We ran r²SCAN-D4//ωB97X-D3(BJ) on the gas-phase dissociative electron attachment e⁻ + Ir(allyl)(CO) → Ir(CO) + allyl⁻ (remark: not checked against measurements) and found that its 0 K thermochemical threshold energy is 2.54 eV. We ran ωB97M-V//ωB97X-D3(BJ) on the gas-phase dissociative ionization e⁻ + AlMe(iPr) → AlMe + iPr⁺ + 2 e⁻ (remark: not checked against measurements) and found that its 0 K thermochemical threshold energy is 8.53 eV. When the gas-phase dissociative ionization e⁻ + AlCl2(OH2) → AlCl(OH2) + Cl⁺ + 2 e⁻ is calculated with ωB97M-V//ωB97X-D3(BJ) (remark: not checked against measurements), the 0 K thermochemical threshold energy is 16.31 eV. When the gas-phase ion-pair formation e⁻ + SnMe2(OH)2 → SnMe2(OH)⁺ + OH⁻ + e⁻ is calculated with ωB97M-V//ωB97X-D3(BJ) (remark: not checked against measurements), the 0 K thermochemical threshold energy is 8.96 eV. We ran r²SCAN-D4//ωB97X-D3(BJ) on the gas-phase dissociative electron attachment e⁻ + SnF4(NMe3) → SnF3(NMe3) + F⁻ (remark: not checked against measurements) and found that its 0 K thermochemical threshold energy is 1.49 eV. We ran r²SCAN-D4//ωB97X-D3(BJ) on the gas-phase dissociative ionization e⁻ + GaMe2(CH2tBu) → GaMe2⁺ + CH2tBu + 2 e⁻ (remark: not checked against measurements) and found that its 0 K thermochemical threshold energy is 8.85 eV. When the dissociation of an isolated SiClBr₃ molecule into SiBr₃ and Cl⁻ upon capture of a free electron is calculated with B2GP-PLYP-D3(BJ)//ωB97X-D3(BJ) (remark: not checked against measurements), the 0 K thermochemical threshold energy is 0.91 eV. We ran PBE0-D3(BJ)//ωB97X-D3(BJ) on the gas-phase dissociative ionization e⁻ + HfF4(C2H4) → HfF3(C2H4)⁺ + F + 2 e⁻ (remark: not checked against measurements) and found that its 0 K thermochemical threshold energy is 13.05 eV. When the gas-phase dissociative electron attachment e⁻ + RhHCl2 → RhHCl + Cl⁻ is calculated with ωB97M-V//ωB97X-D3(BJ) (remark: not checked against measurements; a ground state's spin is unsure), the 0 K thermochemical threshold energy is -0.74 eV. When the gas-phase reaction of Y(NH₂) with a free electron to produce Y and the NH₂⁻ anion is calculated with CCSD(T)//ωB97X-D3(BJ) (remark: not checked against measurements; an atom's spin-orbit lowering may be too small), the 0 K thermochemical threshold energy is 3.64 eV. We ran B2GP-PLYP-D3(BJ)//ωB97X-D3(BJ) on the gas-phase dissociative ionization e⁻ + GaHBr2 → GaHBr + Br⁺ + 2 e⁻ (remark: not checked against measurements) and found that its 0 K thermochemical threshold energy is 15.40 eV. When the gas-phase dissociative electron attachment e⁻ + AuCl(C2H4) → AuCl⁻ + C2H4 is calculated with r²SCAN-D4//ωB97X-D3(BJ) (remark: not checked against measurements), the 0 K thermochemical threshold energy is 0.07 eV. When the reaction FeOBr₂(g) + e⁻ → FeOBr⁺(g) + Br(g) + 2e⁻ is calculated with ωB97M-V//ωB97X-D3(BJ) (remark: not checked against measurements), the 0 K thermochemical threshold energy is 11.82 eV. We ran PBE0-D3(BJ)//ωB97X-D3(BJ) on the gas-phase dissociative ionization e⁻ + MgCl(OtBu) → Mg(OtBu) + Cl⁺ + 2 e⁻ (remark: not checked against measurements) and found that its 0 K thermochemical threshold energy is 17.63 eV. When the Br⁺ + Mo + 2e⁻ channel in the electron ionization of gas-phase MoBr is calculated with CCSD(T)//ωB97X-D3(BJ) (remark: not checked against measurements; includes a large, rough spin-orbit shift), the 0 K thermochemical threshold energy is 14.83 eV. When the gas-phase ion-pair dissociation e⁻ + AsF₂Cl → AsFCl⁺ + F⁻ + e⁻ is calculated with PBE0-D3(BJ)//ωB97X-D3(BJ) (remark: not checked against measurements), the 0 K thermochemical threshold energy is 10.25 eV. We ran r²SCAN-D4//ωB97X-D3(BJ) on the gas-phase ion-pair dissociation e⁻ + GeHBr₂ → GeHBr⁺ + Br⁻ + e⁻ (remark: not checked against measurements) and found that its 0 K thermochemical threshold energy is 8.01 eV. We ran CCSD(T)//ωB97X-D3(BJ) on the gas-phase ion-pair formation e⁻ + OiPr → iPr⁺ + O⁻ + e⁻ (parent molecule: isopropoxyl radical) (remark: not checked against measurements) and found that its 0 K thermochemical threshold energy is 9.88 eV. We ran ωB97M-V//ωB97X-D3(BJ) on the gas-phase ion-pair formation e⁻ + InMe2I → InMeI⁺ + CH3⁻ + e⁻ (remark: not checked against measurements) and found that its 0 K thermochemical threshold energy is 9.27 eV. We ran B2GP-PLYP-D3(BJ)//ωB97X-D3(BJ) on the gas-phase dissociative ionization e⁻ + HfCpF3 → HfF3 + Cp⁺ + 2 e⁻ (remark: not checked against measurements) and found that its 0 K thermochemical threshold energy is 12.67 eV. We ran ωB97M-V//ωB97X-D3(BJ) on the gas-phase dissociative electron attachment e⁻ + GaCl(OH)2 → Ga(OH)2⁻ + Cl (remark: not checked against measurements) and found that its 0 K thermochemical threshold energy is 2.17 eV. We ran B2GP-PLYP-D3(BJ)//ωB97X-D3(BJ) on the gas-phase dissociative ionization e⁻ + HfCpH3 → HfH3⁺ + Cp + 2 e⁻ (remark: not checked against measurements) and found that its 0 K thermochemical threshold energy is 12.43 eV. We ran r²SCAN-D4//ωB97X-D3(BJ) on the gas-phase dissociative ionization e⁻ + GeMe3(NEt2) → GeMe3 + NEt2⁺ (rearranged) + 2 e⁻ (remark: not checked against measurements) and found that its 0 K thermochemical threshold energy is 8.13 eV. When the gas-phase dissociative electron attachment e⁻ + Hdmamp → CH2NMe2 + (CH3)2COH⁻ (parent molecule: 1-dimethylamino-2-methyl-2-propanol) is calculated with ωB97M-V//ωB97X-D3(BJ) (remark: not checked against measurements), the 0 K thermochemical threshold energy is 3.32 eV.